| Formula | Symmetry | Case | Method | Theoretical widest band gap in the vicinity of the Fermi level [eV] | Theoretical highest occupied to lowest unoccupied eigenvalue gap [eV] |
|---|---|---|---|---|---|
| MgSc2MnO6 | R-3 | Mg-site Ca, substitution level 1/4 | SOGGA | 1.697 | 1.697 |